DFT results

freestanding (011)-oriented Hf0.5Zr0.5O2 thin film 8 cation layers thick, cut from the ferroelectric orthorhombic Pca2_1 phase, polar axis c, Hf and Zr in alternate planes, with 4 H2O taken up on each face and 1 × (H⁺ taken off on the positive face and H⁺ added on the negative face) per 37 Å² cell; LDA on r2SCAN+rVV10 geometries (remark: not checked against measurements; some molecules are loosely bound and turn easily; sensitive to the arrangement of H); vacuum level on the side the polarization points toward minus that on the opposite side: 0.09 eV